{"compound": "Ba₅SrO₆", "space_group": "C2/m, no. 12", "method": "r²SCAN+D3(BJ)-ATM", "average volume per atom [Å³/atom]": 20}
{"compound": "In₁₂GaSn₃", "space_group": "P4/mmm, no. 123", "system": "neutral In-site vacancy (V_In) (site 3 of 5), 32-atom cell", "method": "LDA", "DOS near EF (about ±0.4 eV) [states/eV per atom]": 0.491}
{"compound": "CrSb3S8", "space_group": "R-3m", "method": "r²SCAN+rVV10", "DOS near EF (about ±0.4 eV) [states/eV per atom]": 0.287, "spin polarization near EF [%]": -9.15, "largest single-site spin moment (m_max) [μ_B]": 2.583}
{"compound": "Sc₂Ge₂Se₅", "space_group": "Cm, no. 8", "method": "PBEsol", "average volume per atom [Å³/atom]": 23}
{"compound": "HgGeSe", "space_group": "Pmn2₁, no. 31", "system": "(110) facet, 9.9 Å film", "method": "r2SCAN", "calculated Eg^dir [eV]": 0.933}
{"compound": "LaCoC₂", "space_group": "P4₁, no. 76", "system": "substitutional Al on the Co site (Al_Co), 25% Al", "method": "WC", "calculated energy gap between occupied and unoccupied states [eV]": 0.000}
{"compound": "Ti₂MoPd", "space_group": "Fm3̄m, no. 225", "system": "(110) facet, 11.0 Å film", "method": "r²SCAN+SOC", "γ_surf [J m-2]": 2.4}
{"compound": "MgHgZnTe₃", "space_group": "Cm, no. 8", "method": "BEEF-vdW", "calculated E_gap [eV]": 0.9}
{"compound": "Mo₂VSe₆", "space_group": "Cm, no. 8", "system": "2D sheet, 2 layers", "method": "HSE06", "remark": "doubtful", "calculated E_gap [eV]": 0.6}
{"compound": "WRh₃", "space_group": "Pm3̄m, no. 221", "system": "(111) facet, 11.0 Å film", "method": "r2SCAN", "γ_surf [J m-2]": 2.4}
{"compound": "HfAlC₂", "space_group": "P4/mmm, no. 123", "system": "(110) facet, 6.8 Å film", "method": "HISS", "remark": "doubtful: it includes the strain energy of another functional's geometry", "γ_surf [J m-2]": 1.4}
{"compound": "InGa₂AlP₃N", "space_group": "Cm, no. 8", "method": "MACE-MPA-0 (machine-learned potential)", "formation energy [eV/atom]": -0.3}